Calculated properties

When B4AsN3 (space group P-43m) is calculated with HSE, the ΔE_mix vs. F-43m BN and F-43m BAs is 719.6 meV atom⁻¹.